DFT results

## antipolar orthorhombic (Pbca) Hf0.5Zr0.5O2 with Mg on 6.25% of the cation sites and compensating vacancies on 3.12% of the O sites, clamped to the polar phase's (001) plane at 0% biaxial strain, in its own lowest orientation, one quasi-random Hf15Zr15Mg2O62 cell
DFT (LDA) results
remark: not checked against measurements
shortest lattice parameter of the pseudocubic cell: 5.002 angstrom
intermediate edge length of the pseudocubic cell: 5.025 angstrom
maximum pseudocubic lattice parameter: 5.167 angstrom

## vacancy-compensated N-doped Hf0.5Zr0.5O2 in the antipolar Pbca phase (anion sites 3.12% N, O sites 1.56% vacant), clamped to the polar phase's (111) plane at -2% biaxial strain, in its own lowest orientation, one quasi-random Hf16Zr16O61N2 cell
DFT-PBEsol results
remark: not checked against measurements
shortest lattice parameter of the pseudocubic cell: 4.996 angstrom
intermediate edge length of the pseudocubic cell: 5.041 angstrom
maximum pseudocubic lattice parameter: 5.192 angstrom

## antipolar orthorhombic (Pbca) ZrO2 with La on 6.25% of the cation sites and Nb on 6.25% of the cation sites, clamped to the polar phase's (001) plane at +2% biaxial strain, in its own lowest orientation, one quasi-random Zr28La2Nb2O64 cell
DFT-PBEsol results
remark: not checked against measurements
shortest lattice parameter of the pseudocubic cell: 4.970 angstrom
intermediate edge length of the pseudocubic cell: 5.188 angstrom
maximum pseudocubic lattice parameter: 5.383 angstrom

## Sr:Hf0.5Zr0.5O2 in the antipolar Pbca phase, 3.12 cation% Sr, with compensating V_O on 1.56% of O sites, clamped to the polar phase's (001) plane at -1% biaxial strain, in its own lowest orientation, one quasi-random Zr16Hf15SrO63 cell
DFT-PBEsol results
remark: not checked against measurements
shortest lattice parameter of the pseudocubic cell: 4.990 angstrom
intermediate edge length of the pseudocubic cell: 5.111 angstrom
maximum pseudocubic lattice parameter: 5.200 angstrom